First-principles data

## Li2CuRuF8 in Cmmm
r2SCAN results
calculated direct band gap: 0.92 eV

## Na2Ce3Br8 in P1
r2SCAN+U shifted to the HSE06 gap results
refractive index at 589 nm nearly normal to the bc plane: 1.70
index of refraction at 589 nm almost perpendicular to the ab-plane: 1.92
refractive index for 589 nm light polarised at an angle of 9° to the b-axis: 2.13

## K4PbSi2Se6 in C2
r2SCAN+rVV10 results
lead electric field gradient (Vzz): -0.85 ×10²¹ V/m²
Pb quadrupolar asymmetry parameter ηQ: 0.89
silicon electric field gradient (Vzz): -3.13 ×10²¹ V/m²
Si quadrupolar asymmetry parameter ηQ: 0.08

## Ni9S8 in Fm-3m
r2SCAN results
Drude plasma energy ħΩ_p: 2.85 eV
r.m.s. Fermi speed: 2.46 ×10⁵ m/s
ρλ: 16.5 ×10⁻¹⁶ Ω m²
spin polarization P of the electric current: 40 %